Simulation summary

Formula, Space group, Functional, Result
Cd3 S4 Zn1, P4̄3m, HSE, calculated Eg^dir 2.37 eV; calculated Eg^SOC 2.35 eV
beta-rubidium oxalate, -, HSE, calculated Eg^dir 4.69 eV
Hf1 O6 Sr4, R3̄c, r2SCAN0, calculated Eg^dir 6.51 eV; density 6.09 g/cm3; energy above the convex hull of competing phases 70 meV atom⁻¹
Ge1 Pd1 S1, Pca2₁, r²SCAN, calculated Eg^dir 0.71 eV